## VTiSi4 (vanadium titanium silicide) (space group F222), constrained to the HfTiSi4 lattice
PBEsol results
average nearest-neighbor distance ⟨dNN⟩: 2.577 Å
avg. NN distance at the V site (10 neighbors): 2.725 Å

## wurtzite BN, applied [1-100]–[0001] shear of +3%
PBEsol results
average nearest-neighbor distance ⟨dNN⟩: 1.551 Å
shortest N–neighbor distance in the first coordination shell: 1.549 Å
distance from nitrogen to the furthest atom in its first coordination sphere: 1.574 Å

## BaBe2N2 (barium beryllium nitride) (space group I4/mcm), constrained to the SrBe2N2 lattice
PBEsol results
average nearest-neighbor distance ⟨dNN⟩: 1.871 Å
avg. NN distance at the Ba site (16 neighbors): 2.844 Å

## ordered Si0.5Ge0.25Sn0.25 (space group Pmm2), +2.25% biaxial strain parallel to (001), zero out-of-plane strain
PBEsol results
average nearest-neighbor distance ⟨dNN⟩: 2.485 Å
shortest Ge–neighbor distance in the first coordination shell: 2.470 Å
distance from germanium to the furthest atom in its first coordination sphere: 2.628 Å